First-principles data

Zr13In3 [Amm2, no. 38] / r2SCAN / nearest neighbours (Zr–Zr): 3.08 Å / nearest neighbours (Zr–In): 3.12 Å
HfPoSe4 [P2/m] / r2SCAN+rVV10 / nearest neighbours (Hf–Se): 2.69 Å / nearest neighbours (Po–Se): 2.85 Å
HgBiSb [C2/m, no. 12] / r2SCAN+rVV10 / nearest neighbours (Hg–Sb): 2.93 Å / nearest neighbours (Bi–Sb): 3.00 Å
Cs3GdSb2O6 [P-3m1, no. 164] / r2SCAN / nearest neighbours (Sb–O): 1.94 Å / nearest neighbours (Gd–O): 2.33 Å / nearest neighbours (Cs–O): 3.15 Å
Sr2Au4Zn3Si [P-4m2] / r2SCAN / nearest neighbours (Au–Si): 2.57 Å / nearest neighbours (Au–Zn): 2.57 Å / nearest neighbours (Sr–Zn): 3.39 Å
Ag4Br3Cl2 [C2/c, no. 15] / r2SCAN+rVV10 / nearest neighbours (Ag–Cl): 2.59 Å / nearest neighbours (Ag–Br): 2.73 Å
CH6ClNO [Pbcm, no. 57] / r2SCAN+rVV10 / nearest neighbours (H–O): 1.00 Å / nearest neighbours (H–N): 1.04 Å / nearest neighbours (C–H): 1.09 Å / nearest neighbours (H–Cl): 1.98 Å
Mn4GeSe8 [R-3m, no. 166] / r2SCAN / nearest neighbours (Mn–Se): 2.52 Å / nearest neighbours (Ge–Se): 2.68 Å
LiTa2H6 [C2/m, no. 12] / r2SCAN / nearest neighbours (Ta–H): 1.83 Å / nearest neighbours (Li–H): 1.99 Å
LaZn2GaAl [Imm2, no. 44] / r2SCAN / nearest neighbours (Zn–Ga): 2.49 Å / nearest neighbours (Zn–Al): 2.56 Å / nearest neighbours (Zn–Zn): 2.56 Å / nearest neighbours (La–Ga): 3.23 Å
PuPd2Au4 [I4/mmm, no. 139] / r2SCAN / nearest neighbours (Pd–Pd): 2.70 Å / nearest neighbours (Au–Au): 2.76 Å / nearest neighbours (Pu–Au): 2.99 Å
Y2Rh4In3 [Cmce, no. 64] / r2SCAN / nearest neighbours (Rh–In): 2.63 Å / nearest neighbours (Y–Rh): 2.81 Å